First-principles data

When monoclinic NaGeCl$_{3}$ (P2$_{1}$/c) is calculated with r²SCAN+rVV10, the principal component of the electric field gradient at the sodium site is -0.41 ×10²¹ V/m², the (V$_{xx}$ − V$_{yy}$)/V$_{zz}$ at the Na site is 0.53, the modulus of the sodium nuclear quadrupole coupling e²Qq/h is 1.04 MHz, the highest pure quadrupole resonance frequency of sodium is 0.542 MHz, the principal component of the electric field gradient at the germanium site is -8.26 ×10²¹ V/m² and the (V$_{xx}$ − V$_{yy}$)/V$_{zz}$ at the Ge site is 0.26.

We ran r²SCAN on O3-TiNaS$_{2}$ and found that its unscreened intraband plasma energy is 1.66 eV, its lowest unscreened intraband plasma energy over electric-field directions is 0.05 eV, its lowest plasmon frequency is 1.38 eV, its transparency window width above the plasmon energy is 0.82 eV, its solar absorptance of an opaque sample is 72 % and its T$_{lum}$ (film thickness 10 nm) is 82 %.

We ran r²SCAN on LaFe3Si2 (P63/mmc) and found that its CIE L* is 77, its CIE a* is 2, its b* coordinate in CIELAB colour space is 4 and its chroma in the CIE L*a*b* colour space is 4.

When tetragonal Ca-Pt-Ga-Al compound Ca$_{2}$Pt$_{4}$Ga$_{3}$Al (P-4m2) is calculated with r²SCAN, the principal component of the electric field gradient at the calcium site is 1.25 ×10²¹ V/m², the (V$_{xx}$ − V$_{yy}$)/V$_{zz}$ at the Ca site is 0.18, the modulus of the calcium nuclear quadrupole coupling e²Qq/h is 1.23 MHz, the highest pure quadrupole resonance frequency of calcium is 0.263 MHz, the principal component of the electric field gradient at the aluminum site is -1.23 ×10²¹ V/m² and the (V$_{xx}$ − V$_{yy}$)/V$_{zz}$ at the Al site is 0.00.

We ran r²SCAN on orthorhombic Hf-Pt-Zn compound HfPt$_{2}$Zn (Pmmn) and found that its Hf 5d PDOS at E$_{F}$ (states/eV/Hf atom) is 0.51, its Pt 5d PDOS at E$_{F}$ (states/eV/Pt atom) is 0.16 and its Zn 3d PDOS at E$_{F}$ (states/eV/Zn atom) is 0.009.

We ran r²SCAN+rVV10 on orthorhombic MgCs$_{2}$I$_{3}$Br (Immm) and found that its modulus of the magnesium nuclear quadrupole coupling e²Qq/h is 1.43 MHz, its highest pure quadrupole resonance frequency of magnesium is 0.379 MHz, its principal component of the electric field gradient at the bromine site is 20.3 ×10²¹ V/m², its (V$_{xx}$ − V$_{yy}$)/V$_{zz}$ at the Br site is 0.12, its modulus of the bromine nuclear quadrupole coupling e²Qq/h is 152 MHz and its highest pure quadrupole resonance frequency of bromine is 76.0 MHz.

When orthorhombic Sr-Cu-Zn-Ga compound SrCu$_{2}$ZnGa (Imm2) is calculated with r²SCAN, the Drude plasma frequency is 5.33 eV, the √⟨v_F²⟩ is 7.11 ×10⁵ m/s, the ρλ is 12.9 ×10⁻¹⁶ Ω m², the min. plasma freq. is 4.10 eV, the largest intraband plasma frequency is 5.99 eV and the resistivity–mean free path product along the best axis is 10.2 ×10⁻¹⁶ Ω m².

When orthorhombic Ba$_{3}$SiI$_{2}$ (Fddd) is calculated with r²SCAN+rVV10, the density-of-states mass of conduction electrons is 0.95 m0, the effective density of states in the conduction band at room temperature is 2.3e+19 per cm³, the energy of the next conduction band above the lowest one is 0.00 eV, the hole mass is 6.8 m0, the hole density-of-states effective mass is 4.8 m0 and the effective density of states in the valence band at room temperature is 2.6e+20 per cm³.